First-principles data

## ThGa (No. 63), lattice fixed to that of ThAl
PET-OMat-S (machine-learned potential) results
incompressibility: 66 GPa

## SiSn (No. 186)
MACE-MPA-0 (machine-learned potential) results
wavenumber of the lowest-lying optical phonon at the Brillouin zone centre (negative if imaginary): 67.30 cm⁻¹